rock-salt EuS: calculated and measured properties

Net moment. Calculations give 3.47 μB/atom with vdW-DF-cx, 3.5 μB/atom with r2SCAN meta-GGA, 3.5 μB/atom with revPBE, 3.495 μB/atom with r2SCAN+rVV10, 3.495 μB/atom with r2SCAN+D4, 3.465 μB/atom with DFT (PBEsol), 3.5 μB/atom with HSE06 hybrid DFT, 3.44 μB/atom with DFT-LDA, 3.495 μB/atom with BLYP, 3.5 μB/atom with PBE0, 3.5 μB/atom with RPBE, 3.5 μB/atom with B3LYP, 3.48 μB/atom with revPBE+D3 and 3.47 μB/atom with rev-vdW-DF2. In the lab it is 3.45 μB (saturation moment per atom, extrapolated to 0 K).

Bulk modulus. Calculations give 60.5 GPa with DFT (PBEsol), 45.3 GPa with BLYP, 58.2 GPa with AM05, 46.6 GPa with revPBE, 50.9 GPa with PBE0, 45.1 GPa with RPBE, 68 GPa with DFT-LDA, 51.8 GPa with DFT (PBE), 55.7 GPa with r2SCAN+D4, 55 GPa with r2SCAN meta-GGA, 57.9 GPa with rVV10, 59.1 GPa with vdW-DF3-opt2, 57.3 GPa with PBE+D3 and 50.4 GPa with HSE06 hybrid DFT. Measurements give 61 GPa (298 K).

C44. Calculations give 28.2 GPa with HSE06 hybrid DFT, 28.3 GPa with PBE0, 31.8 GPa with DFT-LDA, 28.5 GPa with B3LYP, 28 GPa with HSE06+D3, 28.6 GPa with PBE+D3, 29.9 GPa with r2SCAN meta-GGA, 28.7 GPa with DFT (PBE), 28.8 GPa with vdW-DF3-opt2, 27.3 GPa with BEEF-vdW, 29.1 GPa with r2SCANh, 30.1 GPa with DFT (PBEsol), 30 GPa with r2SCAN+D3 and 30.1 GPa with AM05. Experiment gives 27.3 GPa (cubic, 77 K).